Calculated properties

A sheet of 4H-SnS2 in P63mc (1 layer) was studied in LDA, where its EA equals 5.40 eV. When SnS2 (P-3m1) is measured, the electron affinity is 4.16 eV (single crystal, 300 K, slight surface contamination, possible band bending, XPS and IPES).
Within vdW-DF, a two-dimensional (2D) nanosheet of ordered W0.5Mo0.5SSe in Cm, monoclinic (2L) (remark: doubtful) is found to have an EA of 4.06 eV.
ordered CsBr0.5I0.5 (110) in P4/mmm, tetragonal (slab thickness = 9.3 Å) was studied in r²SCAN, where its EA equals 1.02 eV.
The (100) surface of PbGeSSe in Pmn21 (4.0 Å film) was studied in revPBE, where its EA equals 3.38 eV.
A sheet of Ge2Al2Se5 in P-3m1 (2 layers) was studied in r²SCAN, where its EA equals 5.27 eV.
A (001)-oriented surface of strontianite (SrCO3) (slab thickness = 8.4 Å) was studied in GGA-PBEsol (remark: doubtful), where its EA equals 0.74 eV.
Within HSE06@PBE, the (100) surface of Ba2CaB2O6 in C2/m (4.2 Å film) is found to have an EA of 1.19 eV.
Within GGA-PBEsol, ordered InP0.5Sb0.5 (11-20) in P3m1, trigonal (slab thickness = 6.6 Å) is found to have an EA of 4.41 eV.
Within HSE06@PBE, ordered In0.5Ga0.5N (11-20) in P3m1, trigonal (slab thickness = 8.4 Å) is found to have an EA of 4.43 eV.
Within r²SCAN, HfO2 (100) in P4_2/nmc, tetragonal (slab thickness = 7.1 Å) is found to have an EA of 1.78 eV. In the lab, HfO2 (phase not stated) shows an electron affinity of 2.7 eV.
Within GGA-PBE, ordered MgS0.5Se0.5 (11-20) in P3m1, trigonal (slab thickness = 6.2 Å) is found to have an EA of 3.14 eV.
Within PBE+D3(BJ), a slab cut parallel to the (010) plane of InAl2P3 (approximately 12 Å thick, {110} in cubic notation, with nitrogen replacing the outermost phosphorus) is found to have an EA of 4.27 eV.
Within GGA-PBE, MgGeP2 (010) in Pna2_1, orthorhombic (slab thickness = 16.3 Å) is found to have an EA of 4.07 eV.
A sheet of Sb4S3Se3 was studied in rVV10, where its EA equals 4.51 eV.
Within r²SCAN, CaI2 (001) in Pnnm, orthorhombic (slab thickness = 11.4 Å) is found to have an EA of 2.25 eV.
A slab cut parallel to the (001) plane of KO4Cl (roughly 7 Å in thickness, outermost O sites occupied by S) was studied in HSE06@PBE, where its EA equals 3.28 eV.
wurtzite ZnSe (10-10) in P6_3mc, hexagonal (slab thickness = 6.9 Å) was studied in GGA-PBEsol, where its EA equals 3.82 eV. Experimentally, ZnSe (cubic, F-43m) has an electron affinity of 4.09 eV.
Within r²SCAN, GeCSi4 (110) in P-1, triclinic (slab thickness = 13.8 Å) is found to have an EA of 4.77 eV.
ordered Mg0.5Zn0.5O (11-20) in R-3m, rhombohedral (slab thickness = 4.5 Å) was studied in GGA-PBEsol, where its EA equals 4.44 eV.
The (100) surface of Ag2Se in Cmcm (9.2 Å film) was studied in HSE06@PBE, where its EA equals 4.05 eV.
Within HSE06, a two-dimensional (2D) nanosheet of HfSnS4 is found to have an EA of 5.99 eV.
Within LDA, a two-dimensional (2D) nanosheet of CdI2 (biaxially strained in-plane by +1%) is found to have an EA of 4.14 eV.
Within LDA, a sheet of GaSe in P-6m2 (3 layers) is found to have an EA of 4.17 eV. Experiment gives GaSe (phase not stated) an electron affinity of 3.35 eV.
Within GGA-PBEsol, the (11-20) surface of TlSbPBr in R3m (4.0 Å film) is found to have an EA of 3.59 eV.
wurtzite ZnS (11-20) (slab thickness = 7.7 Å) was studied in GGA-PBE, where its EA equals 3.58 eV. Experiment gives ZnS (phase not stated) an electron affinity of 3.82 eV (300 K).
Within r²SCAN, K3AuGe4 (100) in Pmmn, orthorhombic (slab thickness = 6.6 Å) is found to have an EA of 1.81 eV.
A sheet of CaBiS2F was studied in r²SCAN, where its EA equals 4.05 eV.
ordered Mg0.75Zn0.25O (11-20) in P3m1, trigonal (slab thickness = 4.8 Å) was studied in TPSS, where its EA equals 2.66 eV.
Within LDA, a sheet of SnSSe in P3m1 (3 layers) (remark: doubtful) is found to have an EA of 5.76 eV.
A two-dimensional (2D) nanosheet of TiSSe in R3m, rhombohedral (3L) was studied in LDA (remark: doubtful: the smearing may have much effect on the result), where its EA equals 6.14 eV.
A two-dimensional (2D) nanosheet of MnBi2Te4 in R-3m, rhombohedral (2L) was studied in LDA, where its EA equals 4.41 eV.
Within GGA-PBEsol, BaSeO3 (010) in P2_1/m, monoclinic (slab thickness = 5.6 Å) is found to have an EA of 1.84 eV.